Calculated properties

BEEF-vdW on rev-vdW-DF2 geometries run on pristine α-Al2O3(0001), ordered monolayer of the carboxylic acid C13H26O2 (R-COOH → RCOO* + H*, R = dodecyl, H* on a surface anion), packing density 2.56 molecules/nm², 1 per supercell (remark: not checked against measurements) finished: grafting energy per molecule from the vapour onto the ungrafted surface (favourable when negative) = -2.93 eV
r2SCAN+rVV10 on rev-vdW-DF2 geometries run on unmodified copper (100), ordered monolayer of the alkyne C20H38 (R-C≡CH → RCC* + ½ H2, R = octadecyl), packing density 4.51 molecules/nm², 2 per supercell (remark: not checked against measurements) finished: grafting energy per molecule from the vapour onto the ungrafted surface (favourable when negative) = -2.83 eV, work function Φ of the uncoated substrate = 4.65 eV
r2SCAN+rVV10 on rev-vdW-DF2 geometries run on unmodified HfO2(001) in the monoclinic phase, ordered monolayer of the thiol C10H5F17S (R-SH → RS* + H*, R = 1H,1H,2H,2H-perfluorodecyl, H* on a surface anion), packing density 1.9 molecules/nm², 1 per supercell (remark: not checked against measurements) finished: grafting energy per molecule from the vapour onto the ungrafted surface (favourable when negative) = -2.83 eV
r2SCAN+rVV10 on rev-vdW-DF2 geometries run on (111) face of Si with one Si–H bond per top-layer atom, ordered monolayer of the alkene C4H8 (Si-H* + R-CH=CH2 → Si-CH2CH2R*, R = ethyl), packing density 3.13 molecules/nm², 2 per supercell (remark: not checked against measurements) finished: grafting energy per molecule from the vapour onto the ungrafted surface (favourable when negative) = -1.59 eV
optB88-vdW on rev-vdW-DF2 geometries run on unmodified ruthenium (0001), ordered monolayer of the phosphonic acid C12H11O3P (R-PO(OH)2 → RPO3H* + ½ H2, R = biphenyl-4-yl), packing density 4.54 molecules/nm², 2 per supercell (remark: not checked against measurements) finished: grafting energy per molecule from the vapour onto the ungrafted surface (favourable when negative) = -2.96 eV
BEEF-vdW on rev-vdW-DF2 geometries run on unmodified tungsten (110), ordered monolayer of the sulfonic acid C10H5F17O3S (R-SO3H → RSO3* + ½ H2, R = 1H,1H,2H,2H-perfluorodecyl), packing density 2.83 molecules/nm², 1 per supercell (remark: not checked against measurements) finished: grafting energy per molecule from the vapour onto the ungrafted surface (favourable when negative) = -2.85 eV, work function Φ of the uncoated substrate = 5.07 eV
BEEF-vdW on rev-vdW-DF2 geometries run on unmodified WO3(001) in the monoclinic phase, ordered monolayer of the phosphonic acid C2H7O3P (R-PO(OH)2 → RPO3H* + H*, R = ethyl, H* on a surface anion), packing density 3.69 molecules/nm², 2 per supercell (remark: not checked against measurements; protons moved, so the layer isn't quite the equation's product) finished: grafting energy per molecule from the vapour onto the ungrafted surface (favourable when negative) = -1.43 eV
BEEF-vdW on rev-vdW-DF2 geometries run on bare anatase TiO2(101), ordered monolayer of the alcohol C18H38O (R-OH → RO* + H*, R = octadecyl, H* on a surface anion), 5.17 molecules per nm², 2 per cell (remark: not checked against measurements; protons moved, so the layer isn't quite the equation's product) finished: grafting energy per molecule from the vapour onto the ungrafted surface (favourable when negative) = -1.74 eV